Computed values

| compound | system | theory | remark | result |
|---|---|---|---|---|
| β-Ga2O3:Mo (C2/m, [Mo] = 9.5×10²⁰ cm⁻³, on 2.5% of Ga sites) | ordered neutral dopants, site CN = 6 (O neighbors), undoped-host lattice (r2SCAN), w/o SOC | r2SCAN | not checked against measurements | mean energy of the minority-spin Mo d level in the conduction band (above the valence band edge) 5.49 eV; bottom of the minority-spin Mo d level in the conduction band (above the valence band edge) 5.21 eV; top of the minority-spin Mo d level in the conduction band (above the valence band edge) 5.78 eV; minority-spin Mo d-level occupancy in the CB 0.0 %; share on Mo of the minority-spin Mo d level in the conduction band 66 % |
| GaF3(01-12) with one added GaF3 unit | reaction Ga(acac)* + F* + Sn(acac)2(g) → Ga(acac)2* + SnF(acac)(g) at the added Ga atom (originally bonded to 6 F), lateral cell area of 2.01 nm² | HSE06-D3(BJ)//r2SCAN+rVV10 | not checked against measurements; a state may be metastable | ligand-uptake reaction energy -1.20 eV |
| HCO adsorbed on Ru(0001) precovered with 9.8 CO per nm² | 1.02 nm² cell | r2SCAN+rVV10//rev-vdW-DF2 | the same calculation in rev-vdW-DF2 missed its lab check on clean surfaces; an adsorbed state may be short-lived | ΔΔE_ads vs. clean surface (positive = weaker binding) 0.26 eV |
| interfacial P in the Ru(0001)/Ti-TiN(111) coincidence interface (Ti-terminated TiN) | one solute per 1.01 nm² of interface, lattice-matched at 16:13 surface cells with a 13.9° twist, mismatch strain of 0.3% and 0.3% taken up by TiN | PBEsol | the same calculation in r2SCAN missed its lab check; an idealized interface, with no sites tried inside the TiN; the conductor would break within itself first | Rice-Wang change in work of separation per solute atom, solute on the Ru fracture surface (negative if embrittling) -1.04 eV |
| polycrystalline fcc Ir interconnect with a 0.5 nm non-conducting liner | depth-to-width ratio 2, at 295 K, specularity p = 0, grain length equal to conductor width | LAK + a Boltzmann-Landauer line model | not checked against measurements; some of the line model's inputs missed their lab checks; the functionals differ widely on the bulk resistivity | resistance per unit length for a 8 nm wide trench 1770 Ω/μm; resistance per unit length for a 10 nm wide trench 932 Ω/μm; resistance per unit length for a 15 nm wide trench 308 Ω/μm; resistance per unit length for a 20 nm wide trench 147 Ω/μm; resistance per unit length for a 50 nm wide trench 16.6 Ω/μm |
| tetragonal magnesium difluoride | P substituting for F | HSE06 | the host's gap may be too narrow | (+/0) CTL above the VBM 5.16 eV; (+/0) CTL below the CBM 4.31 eV; (0/-) CTL above the VBM 6.67 eV; (0/-) CTL below the CBM 2.80 eV; (-/2-) CTL above the VBM 7.77 eV; (-/2-) CTL below the CBM 1.70 eV |
| CH3C(CH3)NH adsorbed on the Mo (321) facet | - | optB88-vdW//rev-vdW-DF2 | the same calculation in rev-vdW-DF2 missed its lab check | adsorption energy E_ads (negative = bound) -2.37 eV; formation energy E_f with respect to gaseous CH4, NH3 and H2 0.71 eV |
| bare W(110) | reaction [C2H6N]* + HfCpCl3 → Cl* + [C2H6N]Hf(C5H5)Cl2 (HfCpCl3 = trichloro(cyclopentadienyl)hafnium) at a full inhibitor layer of bis(dimethylamino)dimethylsilane (bound by SiMe2(NMe2)2 → SiC4H12N* + C2H6N*; 1.3 per nm²), 1.48 nm² cell | rev-vdW-DF2//r2SCAN+rVV10 | not checked against measurements; the separated products may be too high | reaction energy between isolated reactants and isolated products -0.10 eV |